DFT results

CsI₄RbTl₂ [P2/m, monoclinic], neutral missing Rb atom, 32-atom cell, from the pure elements / HSE06 (remark: doubtful: it includes the strain energy of another functional's geometry) / E_form: 4.27 eV